First-principles data

At the r²SCAN+rVV10 level, vacancy-ordered double perovskite Cs2ZrCl6(111) grown on cubic Cs2TeCl6(111) shows a work of separation of 0.311 J/m², a shortest distance across of 3.66 Å and an interface dipole of 0.0417 eV.

According to r²SCAN+rVV10 with HSE06 band edges, tetragonal Ca4As2O(001) covered by rock-salt KI(100) has a valence offset (film less substrate) of -2.43 eV and a conduction offset (film less substrate) of 0.423 eV.

At the r²SCAN+rVV10 level, cubic YSe(100) grown on rock-salt ErAs(100) shows a work of separation of 1.79 J/m², a shortest distance across of 2.84 Å and a contact potential of -1.46 eV.

According to r²SCAN+rVV10 with HSE06 band edges, Fm-3m NaBr(100) on R-3m GaGeTe(0001) has a valence offset (film less substrate) of -2.20 eV and a conduction offset (film less substrate) of 2.33 eV.

According to r²SCAN+rVV10 with HSE06 band edges, the orthorhombic Zr3AlN(010)/cubic RuSi(110) interface (remark: this method failed a lab check: a barrier's change between two metals on one substrate) has an electron barrier of 0.439 eV and a hole barrier of 0.257 eV.

At the r²SCAN+rVV10 level, hexagonal AlN(0001)A grown on antifluorite Li2O(111), coincidence cell 2 shows a work of separation of 3.02 J/m², a shortest distance across of 1.91 Å and an interface dipole of 3.17 eV.

At the r²SCAN+rVV10 with HSE06 band edges level, the orthorhombic Y4C5(010)/cubic ZnS(110) interface (remark: this method failed a lab check: a barrier's change between two metals on one substrate) shows an electron barrier of 1.29 eV and a hole barrier of 2.12 eV.

At the r²SCAN+rVV10 level, hexagonal Co(10-11) grown on rhombohedral Ba3As2O8(01-12) shows a shortest distance across of 1.99 Å and an interface dipole of 2.09 eV.

According to r²SCAN+rVV10, 1T'-MoTe2(001) grown on TaN(10-10) [P-6m2] has a work of separation of 0.421 J/m², a shortest distance across of 3.28 Å and a contact potential of -0.821 eV.

At the r²SCAN+rVV10 with HSE06 band edges level, Fm-3m Xe(110) on F-43m CdSe(110) shows a valence offset (film less substrate) of -2.30 eV and a conduction offset (film less substrate) of 3.28 eV.

At the r²SCAN with hybrid band edges level, SrO/4H-SiC (remark: a learned potential made the glass; this method failed a lab check: barrier for electrons) shows an electron barrier of -0.871 eV.

At the r²SCAN+rVV10 with HSE06 band edges level, Cmcm DyCl3(010) on F-43m ZnS(110) (remark: 4f levels left out) shows a valence offset (film less substrate) of -1.71 eV and a conduction offset (film less substrate) of -0.330 eV.